First-principles data

orthorhombic Cd2Mg2S3Se (Cmmm, no. 65), neutral vacancy on the Se sublattice, 32-atom supercell, elemental reference states; DFT (PBEsol); formation energy 2.58 eV
tetragonal As3Be4K (P4/mmm, no. 123), neutral vacancy on the As sublattice (8-fold site), 32-atom supercell, elemental reference states; DFT (PBEsol) (remark: doubtful); formation energy 2.79 eV
monoclinic Ag2AlTe3 (Cc, no. 9), neutral vacancy on the Te sublattice (site 3 of 3), 36-atom supercell, elemental reference states; hybrid DFT (HSE06) (remark: doubtful: it includes the strain energy of another functional's geometry); formation energy 1.01 eV
orthorhombic AlAs4In3 (Amm2, no. 38), neutral vacancy on the As sublattice (next to 2 Al and 2 In), 32-atom supercell, elemental reference states; DFT (r2SCAN); formation energy 3.50 eV
hexagonal Sb3Zr5 (P6_3/mcm, no. 193), neutral Sb antisite on the Zr site (8-fold site), Sb-rich case, periodic cell with 48 atoms; MACE-MPA-0 (machine-learned potential); formation energy 1.18 eV
cubic NiSn2 (Fm-3m, no. 225), neutral Ni self-interstitial, Ni-rich case, periodic cell with 24 atoms; DFT (PBEsol); formation energy 1.07 eV
monoclinic BrSbTe (C2/m, no. 12), neutral vacancy on the Br sublattice, 36-atom supercell, elemental reference states; HSE06+D3(BJ) (remark: doubtful: it includes the strain energy of another functional's geometry); formation energy 2.44 eV
MgZrCo4 (F-43m), neutral Co vacancy, 24-atom cell, from the pure elements; DFT (r2SCAN); formation energy 1.66 eV
monoclinic CHf2Mo4N5 (C2, no. 5), neutral C antisite on the N site (site 2 of 3), 36-atom supercell, elemental reference states; hybrid DFT (HSE06) (remark: doubtful: it includes the strain energy of another functional's geometry); formation energy 1.18 eV
Cl4ORuTl, neutral vacancy on the Tl sublattice in a sheet, 28-atom supercell, elemental reference states; DFT (r2SCAN); formation energy 2.41 eV
Ti3IrRhIn3 (P-6), neutral Ti vacancy, 24-atom cell, from the pure elements; hybrid DFT (HSE06) (remark: doubtful: it includes the strain energy of another functional's geometry); formation energy 2.83 eV
tetragonal Ga5InP6 (P-4m2, no. 115), neutral In antisite on the Ga site (site 3 of 3), 24-atom supercell, elemental reference states; PET-OMat-S+D3(BJ) (machine-learned potential); formation energy 0.57 eV
cubic AgCu4In (F-43m, no. 216), neutral In antisite on the Cu site, 24-atom supercell, elemental reference states; MACE-MPA-0 (machine-learned potential); formation energy 0.40 eV
rhombohedral GeLa2MgO6 (R-3, no. 148), neutral vacancy on the La sublattice, 30-atom supercell, elemental reference states; WC (remark: doubtful: it includes the strain energy of another functional's geometry); formation energy 13.15 eV
monoclinic Ir7Ni2Y3 (C2/m, no. 12), neutral vacancy on the Y sublattice (20-fold site), 36-atom supercell, elemental reference states; r²SCAN+SOC (remark: doubtful: it includes the strain energy of another functional's geometry); formation energy 5.58 eV
CdZn3Te4 (P1), neutral Zn-on-Cd antisite, 32-atom cell, from the pure elements; hybrid DFT (HSE06) (remark: doubtful: it includes the strain energy of another functional's geometry); formation energy -0.13 eV
monoclinic Cd2HgMgS4 (Pm, no. 6), neutral H in an interstitial position, 32-atom supercell, elemental reference states; SOGGA (remark: doubtful: it includes the strain energy of another functional's geometry); formation energy 1.11 eV
orthorhombic NbReS2Te2 (Imm2, no. 44), neutral Te antisite on the S site (next to 1 Nb and 2 Re), 36-atom supercell, elemental reference states; r²SCAN+SOC (remark: doubtful: it includes the strain energy of another functional's geometry); formation energy 1.23 eV
monoclinic Cu6Ga5Sc3 (C2/m, no. 12), neutral vacancy on the Ga sublattice (5-fold site), 28-atom supercell, elemental reference states; DFT (LDA) (remark: doubtful: it includes the strain energy of another functional's geometry); formation energy 2.22 eV
monoclinic Ge2SiSn (Pm, no. 6), neutral vacancy on the Ge sublattice (next to 2 Si and 2 Sn), 32-atom supercell, elemental reference states; hybrid DFT (HSE06) (remark: doubtful: it includes the strain energy of another functional's geometry); formation energy 2.34 eV
monoclinic LaNbO4 (P2/c, no. 13), neutral vacancy on the La sublattice, 24-atom supercell, elemental reference states; DFT (PBEsol); formation energy 14.17 eV
cubic InPtTi6 (Pm-3, no. 200), neutral O in an interstitial position, 32-atom supercell, elemental reference states; SevenNet-l3i5 (machine-learned potential); formation energy -3.93 eV
monoclinic Cd5PbS3Se3 (Cm, no. 8), neutral vacancy on the S sublattice (next to 4 Cd), 36-atom supercell, elemental reference states; DFT (r2SCAN); formation energy 2.95 eV
Hf6TiC5N2 (Cm), neutral Hf vacancy (site 4 of 6), 42-atom cell, from the pure elements; DFT (r2SCAN); formation energy 8.87 eV